With LAK ΔSCF on r2SCAN geometries, we obtain for a metal with a share of the trapped electrons at interstitial H (charge -1; with two electrons trapped on metals) in amorphous In-Ga-Zn oxide (In:Ga:Zn = 1:1:4) (remark: not checked against measurements; a learned potential made the glass; some sites may ionize in a larger cell; some sites aren't minima in HSE06; some sites include a lasting rearrangement of the glass; most sites are probably less stable than at charge +1) a 1σ spread of the In 3d core-level binding-energy shift over 26 sites where that atom is In of 0.25 eV.

Calculations on the nearest metal to an H on metal at an O vacancy holding one H (charge +1) in a-InGaO (In:Ga = 3:1) with LAK ΔSCF on r2SCAN geometries (remark: not checked against measurements; a learned potential made the glass; some sites include a lasting rearrangement of the glass) yield a 1σ spread of the In 3d core-level binding-energy shift over 14 sites where that atom is In of 0.20 eV.